Within r2SCAN meta-GGA, the CaCu4In (110) surface (space group F-43m) is found to have a workfunction of 3.72 eV. Within DFT (PBEsol), the Nb4CrSi3 (101) surface (space group I4/mcm) (spin-restricted) is found to have a workfunction of 4.15 eV. Within r2SCAN meta-GGA, the D022 VNi3 (110) surface (space group I4/mmm) (spin-restricted) is found to have a workfunction of 4.64 eV. the Sc2Hf3N4 (001) surface (space group C2/m) was studied in r2SCAN meta-GGA, where its workfunction equals 3.66 eV. The (11-22) surface of Ta2Fe3Ga (space group P63/mmc) was studied in r2SCAN meta-GGA, where its workfunction equals 4.22 eV. Within r2SCAN meta-GGA, the (11-20) surface of Fe2Co3Ge (space group P-3m1) is found to have a workfunction of 4.79 eV. Within r2SCAN meta-GGA, the ScNi4In (100) surface (space group F-43m) (spin-restricted) is found to have a workfunction of 3.60 eV. Within r2SCAN meta-GGA, the V3Cr2B6 (111) surface (space group Cmmm) (spin-restricted) is found to have a workfunction of 4.83 eV.